thermal ALD of Mo on Mo(321) using sequential pulses of Cp2MoH2, O3 and H2, doses: 10 Pa for 2 s then 100 Pa for 10 s then 100 Pa for 10 s, with 5 s purges; a mean-field microkinetic model on r2SCAN+rVV10//rev-vdW-DF2 (worse than guessing on published processes) (remark: this model missed its lab check; every site acts as a step edge in the model; the precursor already loosens a ligand as it lands; the model has no sink for the precursor's carbon, so any that stays limits growth; no sign that the precursor is stable; saturation is unsure, as dense layers rebuild the surface); highest temperature of the ALD window (scanned from 50 to 400 °C) 400 °C
heavily doped Ge (Fd-3m) with In substituting for 1.85% of the host atoms (8.1×10²⁰ cm⁻³), periodic charge-neutral doping, pristine r2SCAN lattice constants, SOC not included, using the L-valley conduction band edge; DFT-r2SCAN (remark: not checked against measurements; the band edge that is followed isn't the host's outermost in this method); theoretical band gap of the undoped host 0.448 eV
amorphous multicomponent oxide with In, Ga and Zn cations in a mole ratio of 4:1:1, O atom (bonded to 3 In and 1 Ga; 3.11 Å from the defect) at interstitial H (charge -1; as H on metal; nearest metals In at 1.9 Å, In at 2.2 Å, In at 2.5 Å, In at 2.6 Å and Zn at 3.2 Å); DFT-r2SCAN (remark: such values missed their lab check; a learned potential made the glass; usually not the lowest form at this charge; includes a lasting rearrangement of the glass); quadrupole coupling C_Q of ¹⁷O -2.94 MHz; field-gradient asymmetry η 0.71
the gas-phase dissociative ionization e⁻ + MgCp → Mg⁺ + Cp + 2 e⁻; ωB97M-V//ωB97X-D3(BJ) (remark: not checked against measurements); thermochemical threshold energy at 0 K 9.41 eV